With HSE06, we obtain for zinc-site gold (Au_Zn) in zinc oxide (in its lowest form at each charge) (remark: not checked against measurements) a formation enthalpy change ΔHf of the defect (q = -1, EF = E_VBM) at -1.5% hydrostatic volumetric strain of 123 meV, a formation enthalpy change ΔHf of the defect (q = -1, EF = E_VBM) at +1.5% hydrostatic volumetric strain of -127 meV, an E_form(ε_biax = -2%) − E_form(ε_biax = 0), (001) plane, q = -1, EF = EV of 182 meV, an E_form(ε_biax = +2%) − E_form(ε_biax = 0), (001) plane, q = -1, EF = EV of -215 meV, a formation energy at -1% strain under [100] uniaxial stress relative to the unstrained crystal, charge state -1, energetically most favourable orientation, Fermi level at the valence band maximum of 4 meV and a formation energy at +1% strain under [100] uniaxial stress relative to the unstrained crystal, charge state -1, energetically most favourable orientation, Fermi level at the valence band maximum of -52 meV.
With r2SCAN on r2SCAN+rVV10 geometries, we obtain for reacted MoF6 (split into F4Mo (on Ga and O) and 2 × F (on Ga)) on bare (010) β-Ga2O3 (coverage 0.73 per nm²) (remark: the surface is metastable, as it has a lower form; other products may be lower) a vacuum-level shift upon adsorption (vs. the adsorbate-free surface) of 0.49 eV.
Calculations on indium-site vanadium in ordered In0.25Al0.75As [P-43m] (an ordered alloy) with r2SCAN with HSE06 band edges (remark: a charge may not be stable; this method missed its lab check) yield a most positive stable charge of 1 e.
Calculations on Zr on In's site next to a vacancy of In in bixbyite In2O3 [Ia-3] (charge -1, spin 1/2, on the In site with 6 O at a mean 2.18 Å and the In site with 6 O at a mean 2.19 Å, about C1 symmetry, nucleus: In with 6 O at 2.14 to 2.20 Å, 4.51 Å from the atom with the most spin) with HSE06 (remark: this charge is never the stable one) yield a CQ(¹¹⁵In) of 150 MHz, a η of 0.25, a local spin population from Voronoi analysis of 0.000 electrons, a PAW-sphere s spin population of the atom of -0.001 electrons and a Nd↑ − Nd↓ in the atom's PAW sphere of 0.001 electrons.
Calculations on an In atom (bonded to 5 O and 1 H; to 6 O without the defect; 1.85 Å from the defect) at an O vacancy with one H 2.3 Å away (charge -1; as H on metal; the missing O was bonded to 1 In, 2 Ga and 1 Zn; the metals nearest to the vacant site are Ga at 1.6 Å, In at 1.7 Å, Ga at 2.5 Å, Zn at 2.6 Å and In at 3.7 Å) in amorphous In-Ga-Zn oxide (In:Ga:Zn = 1:2:1) with r2SCAN (remark: such values missed their lab check, which had only other elements; a learned potential made the glass; metals trap two of the electrons, and in HSE06 such forms are almost never as stable as charge +1) yield a QCC C_Q for In-115 of 285 MHz and a quadrupole asymmetry parameter η of 0.74.
With r2SCAN on HSE06 geometries, we obtain for gallium-site tantalum (Ta_Ga) in gallium nitride (charge +1, spin 1/2, about Cs symmetry, nucleus: N with 3 Ga at 1.97 to 1.98 Å and 1 Ta at 2.02 Å, 2.02 Å from the atom with the most spin) a CQ(¹⁴N) of -1.10 MHz and a local spin population from Voronoi analysis of 0.043 electrons.
With rev-vdW-DF2, we obtain for adsorbed Al(C2H5)3 on Me-amd-precovered (3.0 nm⁻²) Al/Ni-terminated NiAl(110) (1.64 nm² cell, Me-amd: N,N'-dimethylacetamidinate) (remark: this method missed its lab check on clean surfaces; the clean surface's cell may differ in width; it binds differently on the clean surface) a ΔE_ads relative to the clean surface (positive = weaker adsorption) of 0.64 eV.
With HISS, we obtain for an O vacancy with added 2 H near the interface of SiO2 on the polar faces of 4H-SiC (5.0 Å into the amorphous SiO2 from interface 1, the Si face, (0001), of 4H-SiC against SiO2) (remark: one site in one model; not checked against measurements) a passivation reaction energy referenced to H2 molecules, with the Fermi level at midgap of 4H-SiC (negative = exothermic) of -1.81 eV.